First-principles data

Within r2SCAN+rVV10 on rescaled PBEsol geometries, a W(211) slab (space group Im-3m, no. 229) (no reconstruction) (remark: not checked against measurements) is found to have a work function Φ of 4.5 eV. Measurements on it find a work function of 4.5 eV ((211) face, photoelectric).
Within G0W0@ωB97X-D3(BJ)//ωB97X-D3(BJ), gaseous MnCp(CO)2(CNMe) (name: dicarbonyl(cyclopentadienyl)(methyl isocyanide)manganese) (remark: not checked against measurements) is found to have an ionisation energy of occupied level 19, counted from the highest, degenerate levels grouped of 22.5 eV, an ionisation energy of occupied level 20, counted from the highest, degenerate levels grouped of 24.9 eV, an ionisation energy of occupied level 21, counted from the highest, degenerate levels grouped of 27.0 eV, an ionisation energy of occupied level 22, counted from the highest, degenerate levels grouped of 29.6 eV and an ionisation energy of occupied level 23, counted from the highest, degenerate levels grouped of 33.3 eV.
substitutional P on the Ta site 3.7 Å below the N-terminated ε-TaN(10-11) surface was studied in rev-vdW-DF2 (remark: metastable, as a structure with a displaced host atom lies lower), where its distance between P and the closest Ta atom equals 2.74 Å.
The (La_Hf–Mg_Hf) defect complex in ordered Hf0.5Zr0.5O2 (space group Pc, no. 7) (polar orthorhombic phase, Hf and Zr in alternate (001) planes, charge 0, spin 1/2, about C1 symmetry, nucleus: Zr with 7 O at 2.05 to 2.27 Å, 2.09 Å from the atom with the most spin) was studied in DD-PBE0 on HSE06 geometries (remark: a lower, rearranged state exists; the isotropic part lacks core polarization), where its Zr-91 spin-dipolar hyperfine constant A_dip (A∥ = A_iso + 2A_dip) equals 0.46 MHz.
Ir interstitial in a-LaAlO3 (q = +1 e, Fermi level in mid-gap, arithmetic mean over the global-minimum sites of the cells) was studied in r2SCAN+rVV10 on r2SCAN geometries (remark: not checked against measurements; a learned potential made the glass), where its solution energy referenced to bulk Ir equals 2.75 eV and its solution energy relative to a free Ir atom equals -4.82 eV.
the aqueous cleavage of the Si-O bond of Si(CH3)2-O in the ring Si(CH3)2O(SiH2O)3 (a cluster model of a low-k organosilicate) by acid hydrolysis with H3O⁺ (plus 3 explicit H2O, etchant conc. 1 M, proceeding associatively) was studied in ωB97M-V/C-PCM//B3LYP-D4 (remark: this method missed its lab check; probably too high, as the hydronium must stay beside the bond), where its Gibbs free energy barrier at 25 °C (largest rise from the reactants or any preceding minimum) equals 102.6 kJ/mol and its log₁₀(k_TST/s⁻¹) per bond (25 °C, [etchant] = 1 M) equals -5.2.
an isolated Ag atom dissolved in a-SiO2 (OH:Si = 1:6) (q = +1 e, Fermi level in mid-gap, arithmetic mean over the global-minimum sites of the cells) was studied in r2SCAN+rVV10 on r2SCAN geometries (remark: not checked against measurements; the glass is a bond-switching model), where its solution energy referenced to bulk Ag equals 1.20 eV and its solution energy relative to a free Ag atom equals -1.97 eV.
A Ga atom (with a share of the trapped electrons; neighbours O at 1.90, 1.92 and 1.93 Å; nearest metal Ga at 2.54 Å; 1.48 Å from the defect) at an O vacancy (charge 0; the missing O was bonded to 2 Ga and 1 Zn; nearest metals Ga at 1.5 Å, Ga at 1.7 Å, Zn at 2.0 Å, Zn at 3.5 Å and Ga at 3.6 Å) in amorphous indium gallium zinc oxide with an atomic ratio of In:Ga:Zn = 1:1:2 was studied in HSE06 on r2SCAN geometries (remark: such values missed their lab check; a learned potential made the glass), where its ⁷¹Ga C_Q equals -23.1 MHz and its asymmetry parameter η of the electric field gradient tensor equals 0.36.
Within r2SCAN+rVV10, the etch step (*NH)2(*O)SiF + HF(g) + HF(g) → (*NH)2SiF2 + *OH + HF(g) (HF breaking the Si-O back bond, with a second HF as the proton's relay; NH in place of two of the site's O neighbours) on hydroxylated (101) face of α-cristobalite (SiO2) bearing 4.9 Q³ silanols per nm² (in-plane cell area of 1.63 nm²) (remark: this method missed its lab check on barriers; a higher saddle may lie on the way; the saddle covers only a later part of the step) is found to have a barrier height ΔE‡ above the adsorbed pre-reaction complex of 2.00 eV and a TS energy relative to isolated reactants of 0.56 eV.
Within DFT-r2SCAN, an As vacancy with added H near the interface of pseudomorphic In0.5Ga0.5As on InP(001) (0.8 Å into the In0.5Ga0.5As from interface 1) (remark: one site in one model; shallow levels aren't counted) is found to have an equilibrium defect charge state across the full band gap of In0.5Ga0.5As of 0.00 e.
an unsupported (001) nanosheet comprising 6 cationic layers of orthorhombic Pca21-Hf0.5Zr0.5O2 (P ∥ c, Hf/Zr layer-ordered, 1×2 supercell, passivated by 2 OH⁻ on the +P face and 2 H⁺ on the −P face, 2 Nd_Hf + 1 V_O per 53 Å², dopants in the top cation layer of the −P face) was studied in LDA on r2SCAN+rVV10 geometries (remark: the same calculation in r2SCAN+rVV10 missed its lab check; the doped film is only metastable with the dopants in the middle; includes a rearrangement of a face with the dopants in the middle), where its E_seg (vs. film center, < 0 favorable) equals -0.507 eV per Nd.
Within RPBE//rev-vdW-DF2, CH2OH on Me-amd-precovered Ir(111) (2.5 Me-amd/nm²) (1.61 nm² cell, Me-amd: N,N'-dimethylacetamidinate) (remark: the same calculation in rev-vdW-DF2 missed its lab check on clean surfaces; the clean surface's cell may differ in width) is found to have an E_ads − E_ads(clean surface), positive if weaker of 0.28 eV.
the reaction AlCl3* → AlCl2* + Cl* on Al/Ni-terminated NiAl(110) precovered with 2.4 dmap per nm² (1.64 nm² cell, dmap: 1-dimethylamino-2-propoxide) was studied in r2SCAN+rVV10//rev-vdW-DF2 (remark: the same calculation in rev-vdW-DF2 missed its lab check on clean surfaces' barriers; the layer has a lower arrangement that the search missed; the saddle has no imaginary mode on a rigid slab; the layer rearranges into a higher form than its reference, and a lower one may exist; the clean surface's cell may differ in width), where its coverage-induced shift of the transition-state energy from its clean-surface value, both relative to the gas phase equals -0.62 eV.
Within LC-ωPBE-D3(BJ)/SMD//B3LYP-D4 with no outer waters, the aqueous conversion of [Hg(CH2N5)2(H2O)2] (distorted seesaw, singlet, ligand bound by 2 ring N) to [Hg(CH2N5)2(H2O)] (T-shaped, singlet, ligand bound by 2 ring N) (balanced by liquid water; ligand, in any protonation state: 5-aminotetrazolate) (remark: not checked against measurements) is found to have a Gibbs energy change under standard-state conditions at 25 °C of -6.2 kJ/mol.
Within r2SCAN ΔSCF on r2SCAN+rVV10 geometries, an F atom (bonded to Si of the surface; one of 3 alike) of reacted SF4 (split into FS (on Si) and 3 × F (on Si)) on bare (100)-oriented silicon surface with asymmetric dimers in a primitive (2×2) pattern (areal coverage of 0.85 per square nanometer) (remark: not checked against measurements; other products may be lower) is found to have a F 1s core-level shift vs. the mean of the 4 F atoms bonded to S in gas-phase SF4 of -3.55 eV, an initial-state F 1s core-level shift vs. F bonded to S in gas-phase SF4, averaged over 4 such atoms of -1.51 eV and a final-state (screening) contribution to the F 1s binding-energy shift relative to F bonded to S in gaseous SF4, averaged over 4 such atoms of -2.04 eV.
a shorted capacitor of wurtzite Zn0.67Mg0.33O (0001) between Si-ended NiSi2(111) electrodes (8 cation planes thick, ordered alloy with zigzag chains of the rarer cation, fluorite-type NiSi2 strained to fit the film, abrupt single-domain model, planes counted from the interface that the polarization points away from) was studied in r2SCAN+rVV10 (remark: not checked against measurements), where its plane-resolved DOS at E = E_F in cation plane no. 7 equals 0.0066 per eV per cation and its plane-resolved DOS at E = E_F in cation plane no. 8 equals 0.024 per eV per cation.
Within HSE06 ΔSCF on r2SCAN+rVV10 geometries, a C atom (in C6H18HfN3; bonded to 3 H and N; 2.0 Å above the adsorbate-free surface's top heavy atom; one of 5 alike) of the adsorbed product of the step Hf(NMe2)4 → Hf(NMe2)3* + NMe2* on clean (010) surface of β-Ga2O3 (areal coverage of 0.73 per square nanometer) (remark: not checked against measurements; the surface is metastable, as it has a lower form; the product may have lower forms) is found to have a core-level C 1s binding-energy shift relative to C bonded to 3 H and N in gaseous Hf(NMe2)4, a mean over 8 such atoms of 0.63 eV.
Interstitial As in wurtzite ZnO (space group P63mc) (charge +3) was studied in DFT-r2SCAN (remark: its structure depends on the supercell's size), where its on-site force constant of As along the softest direction equals 20.3 eV/Å², its on-site IFC of As (intermediate axis) equals 22.7 eV/Å² and its on-site force constant of As along the stiffest direction equals 28.6 eV/Å².
Within ωB97M-V//r2SCAN+rVV10, the reaction Ga* + 3 F* + 2 Ga(NMe2)3(g) → Ga vacancy + 3 GaF(NMe2)2(g) at a top Ga atom (originally bonded to 6 F) on sixfold-coordinated site on GaF3(01-12) (cell area 2.01 nm²) (remark: r2SCAN+rVV10 missed its lab check on which materials etch) is found to have an energy change of the overall reaction per etched atom of 3.71 eV.
Within r2SCAN on HSE06 geometries, the (S_N–Ti_Al) defect complex in wurtzite AlN (charge 0, spin 1, about C3v symmetry, nucleus: N with 3 Al at 1.84 to 1.86 Å and 1 Ti at 2.04 Å, 2.04 Å from the atom with the most spin, mean of 3 alike) is found to have an e²Qq/h (¹⁴N) of -0.82 MHz and a site spin magnetisation (Voronoi-cell integration) of 0.040 electrons.
Within r2SCAN+rVV10, the reaction Al(CH3)3(g) → Al(CH3)2* + CH3* (dissociative adsorption) at the two atoms of one dimer (bare Si and bare Si) on otherwise H-covered 3C-SiC(001)-2×1 (surface supercell of 1.52 nm²) (remark: this method missed its lab check on barriers; no saddle was found; the barrier from the intact adsorbed state is unknown) is found to have an activation energy relative to the initial point of the path of 0.00 eV.
ZrCp(NMe2)3 adsorbed on bare bixbyite In2O3(111) (non-dissociative adsorption, θ = 0.56 nm⁻²) was studied in rev-vdW-DF2//r2SCAN+rVV10 (remark: not checked against measurements), where its E_ads (negative for stable adsorption) equals -2.18 eV.
Within rev-vdW-DF2, RuH2(PF3)4 adsorbed on Ru(0001) with an H precoverage of 10.1 nm⁻² (A = 1.59 nm²) (remark: an adsorbed state may be short-lived; it may split as it lands; the search may have missed a lower arrangement of the layer) is found to have an adsorbate net charge from Bader charge analysis of -0.09 e, an adsorbate-induced work function change of -0.02 eV and a highest unscaled harmonic adsorbate frequency ω_max of 1918 1/cm.
Within HSE06 on r2SCAN geometries, a Ga atom (bonded to 4 O; 3.28 Å from the defect) at an O vacancy holding one H (charge +1; as H on metal; the missing O was bonded to 1 In, 1 Ga and 1 Zn; nearest metals Ga at 1.9 Å, In at 2.2 Å, Zn at 2.2 Å, Ga at 3.4 Å and Ga at 3.6 Å) in amorphous indium gallium zinc oxide with an atomic ratio of In:Ga:Zn = 1:4:1 (remark: such values missed their lab check; a learned potential made the glass) is found to have a ⁷¹Ga C_Q of 18.0 MHz.
An O atom (bonded to 4 Zn; 3.24 Å from the defect) at interstitial H (charge -1; as H on metal; nearest metals Zn at 1.6 Å, In at 1.9 Å, In at 3.1 Å, In at 3.3 Å and Zn at 3.5 Å) in amorphous indium gallium zinc oxide with an atomic ratio of In:Ga:Zn = 2:1:3 was studied in DFT-r2SCAN (remark: such values missed their lab check; a learned potential made the glass; usually not the lowest form at this charge), where its ¹⁷O quadrupolar coupling constant C_Q equals -1.15 MHz and its asymmetry parameter η of the electric field gradient tensor equals 0.88.
Within PBEsol on HSE06 geometries, the (Al_La–H_i) defect complex in hexagonal La2O3 (charge 0, spin 1/2, about C1 symmetry, nucleus: Al with 4 O at 1.79 to 1.80 Å, part of the defect, 4.08 Å from the atom with the most spin) (remark: this charge is never the stable one; the cell is far too small for this state) is found to have a ²⁷Al quadrupolar coupling constant of 6.82 MHz and a site spin magnetisation (Voronoi-cell integration) of 0.004 electrons.
Within PBE0-D3(BJ) on r2SCAN+rVV10 geometries, the reaction Si-O + H2S → Si-SH + H-O of one molecule with one Si-O bond in 7 at.% F-doped silica glass (SiOF) modeled as Si36F8O68 (one typical bond, r = 1.62 Å, θ(Si–O–Si) = 142°, nearest neighbors of attacked Si: 4 O, of leaving O: 2 Si) (remark: the glass is a bond-switching model) is found to have a theoretical electronic gap of the cell at k = 0 before the gas molecule enters of 8.47 eV, a theoretical supercell band gap at Γ with the unreacted molecule nearby of 6.11 eV, a theoretical band gap E_g at Γ for the transition structure of 6.67 eV and a theoretical cell bandgap at the Γ point after the reaction of 7.02 eV.
Within harmonic transition-state theory on RPBE//rev-vdW-DF2, Cl elimination from adsorbed SiH2Cl2 to adsorbed SiH2Cl on Si-terminated PtSi(011) (lattice axes b < a < c) carrying 17.7 Pt/nm² (A = 1.58 nm²) (remark: an adsorbed state may be short-lived; the path may rise further; only an estimate, as no saddle converged; further bonds break past the saddle) is found to have a lg(k_rev/s⁻¹) at 300 °C, site-normalised, unit coverages of 5.3.
An O atom (in O2; bonded to O, and to Ge of the surface; one of 2 alike) of reacted O2 (inserted into a surface Ge-Ge bond) on H-covered Ge(100)-p(2×1) with all dimers doubly occupied (one H per dimer Ge) (areal coverage of 0.78 per square nanometer) was studied in PBEsol ΔSCF on r2SCAN+rVV10 geometries (remark: not checked against measurements; other products may be lower; less sure, as electrons probably drifted into a level that the hole pulls down), where its O 1s BE shift from O with 2 bonded H neighbors in H2O vapor equals -3.95 eV.
Within r2SCAN on HSE06 geometries, a Pd_Ga center in zinc-blende AsGa (charge 0, spin 3/2, about Td symmetry, nucleus: Ga with 4 As at 2.45 to 2.46 Å, 3.99 Å from the atom with the most spin, mean of 12 alike) (remark: the ground state is unsure; the isotropic part lacks core polarization; in a test radical the isotropic part was over 25% off the all-electron value) is found to have an isotropic hyperfine parameter a(⁶⁹Ga) of 11.2 MHz and a ⁶⁹Ga anisotropic hyperfine parameter b (A∥ = a + 2b) of 1.96 MHz.
Within HSE06 ΔSCF, a Si atom (bonded to 3 Si at 2.32 to 2.36 Å and 1 Ge at 2.41 Å; 3.8 Å from the defect's centre; 7.7 Å into the Si0.75Ge0.25 from the interface) at a Ge vacancy (charge -2; 7.7 Å into the Si0.75Ge0.25 from the interface) in a stack of SiO2/strained-Si0.75Ge0.25(001) (in-plane lattice constant of Si) (remark: atoms' shifts narrowly missed their lab check; one small model of the interface; the alloy is an ordered stand-in; the frozen core made Si's shifts 12% too large in test molecules) is found to have a Si 2p binding energy minus its average over interior sites of the Si0.75Ge0.25 without the defect of -0.82 eV.
the reaction NiCp(NO)* → Ni(cyclo[CCHCHCHCH])(NO)* + H* on Ni/Si-terminated NiSi(111) precovered with 2.6 H per nm² (A = 1.16 nm²) was studied in RPBE//rev-vdW-DF2 (remark: the layer rearranges into a higher form than its reference, and a lower one may exist), where its E_TS − E_IS, with the adsorbed reactant as initial state equals 1.57 eV, its apparent activation energy relative to the gas-phase reactant equals 1.05 eV and its coverage-induced shift of the transition-state energy from its clean-surface value, both relative to the gas phase equals 0.45 eV.